HSE06-D3(BJ)//r2SCAN+rVV10 run on hydrogen-terminated germanium (111) with one Ge-H bond per top-layer atom, etch step (*Ge)SiH2(OH) + H2O(g) → *GeH + SiH2(OH)2(g) (H2O breaking the last Si-Ge back bond), simulation cell of 1.25 nm² (remark: its k-points omit Γ, so the gap may be too wide) finished: computed HOMO–LUMO gap of the thin slab before the step, including surface states = 1.82 eV, vacuum-referenced highest occupied eigenvalue of the slab prior to the step = -5.03 eV, E_LUMO − E_vac of the slab before reaction = -3.21 eV, computed energy gap E_g of the thin slab with its surface states at the transition state = 1.79 eV, computed thin-slab E_gap incl. surface states after reaction and desorption of any volatile product = 1.82 eV, slab HOMO energy vs. vacuum after reaction, with any gas-phase product removed = -4.87 eV
HSE06-D3(BJ)//r2SCAN+rVV10 run on pristine (111) facet of bixbyite-phase In2O3, etch step *OH + *OH → *O + H2O(g) (H2O forming from OH and a neighbouring OH; once the site has reacted with 2 HBr), simulation cell of 1.78 nm² finished: computed energy gap E_g of the thin slab with its surface states at the transition state = 2.38 eV, computed thin-slab E_gap incl. surface states after reaction and desorption of any volatile product = 2.36 eV, slab HOMO energy vs. vacuum after reaction, with any gas-phase product removed = -7.59 eV, E_LUMO of the reacted slab (E_vac = 0, any gas product removed) = -5.23 eV
HSE06-D3(BJ)//r2SCAN+rVV10 run on α-cristobalite SiO2(101) surface with 4.9 single silanols/nm², etch step (*CH2)SiF3 + H2O(g) → *CH3 + SiF3(OH)(g) (H2O breaking the last Si-C back bond), simulation cell of 1.63 nm² finished: computed HOMO–LUMO gap of the thin slab before the step, including surface states = 7.75 eV, vacuum-referenced highest occupied eigenvalue of the slab prior to the step = -9.19 eV, E_LUMO − E_vac of the slab before reaction = -1.44 eV, computed energy gap E_g of the thin slab with its surface states at the transition state = 6.73 eV, computed thin-slab E_gap incl. surface states after reaction and desorption of any volatile product = 7.42 eV, slab HOMO energy vs. vacuum after reaction, with any gas-phase product removed = -8.66 eV
HSE06-D3(BJ)//r2SCAN+rVV10 run on hydrogen-passivated Si(100)-2×1 surface with one hydrogen atom on each dimer atom, etch step (*Si)2SiI2 + HI(g) → (*Si)SiI3 + *SiH (HI breaking the Si-Si back bond; once the site has reacted with 1 HI), simulation cell of 1.18 nm² (remark: its k-points omit Γ, so the gap may be too wide) finished: computed HOMO–LUMO gap of the thin slab before the step, including surface states = 2.17 eV, vacuum-referenced highest occupied eigenvalue of the slab prior to the step = -5.59 eV, E_LUMO − E_vac of the slab before reaction = -3.43 eV, computed energy gap E_g of the thin slab with its surface states at the transition state = 1.41 eV, computed electronic gap of the thin slab model with surface-bound products, counting surface states = 2.22 eV
r2SCAN+rVV10 run on β-Si3N4(0001) with 6.0 NH2 and 6.0 NH per nm², reaction N-AlEt2* + NH3 + NH3 → N-AlEt(NH2)* + C2H6 + NH3 (co-reactant's ligand exchange; following N-H* + AlEt3 → N-AlEt2* + C2H6; the grafted Al is bonded to one N and two NH2 of the surface), 1.50 nm² cell finished: computed HOMO–LUMO gap of the thin slab before reaction (including surface states) = 3.91 eV, computed band gap E_g of the thin slab with surface states at the transition-state geometry = 3.60 eV, computed E_gap (thin slab, incl. surface states, after reaction, any gas product removed) = 3.66 eV